First-principles data

At the r²SCAN+U level, Ba16Mn7VO32 (#12) shows a density of 6.31 g/cm^3 and an energy relative to competing phases of 29 meV atom⁻¹.

At the r2SCAN level, BaPd4P2 (P42/mnm) shows a density of 8.36 g/cm^3, an energy relative to competing phases of 70 meV atom⁻¹, an E_coh of 4.31 eV/atom and a DOS(EF) of 0.48 per eV per atom.